Calculated properties

crystal  system  method  remark  DOS at the Fermi level in cation layer 19 [per eV per cation]  DOS at the Fermi level in cation layer 20 [per eV per cation]  DOS at the Fermi level in cation layer 21 [per eV per cation]
a shorted capacitor of tetragonal (P4mm) BaTiO3 (001) between RuO2-ended SrRuO3(001) electrodes  21 cation planes thick, ending in BaO, cubic perovskite SrRuO3 strained to fit the film, abrupt single-domain model, planes counted from the interface that the polarization points away from  r2SCAN+rVV10  not checked against measurements  0.00085  0.052  0.025
short-circuited Pt(001)/PbTiO3(001)/Pt(001) capacitor with a tetragonal P4mm film  21 cation planes thick, ending in TiO2, fcc Pt strained to fit the film, abrupt single-domain model, planes counted from the interface that the polarization points away from  r2SCAN+rVV10  not checked against measurements  0.024  0.045  0.28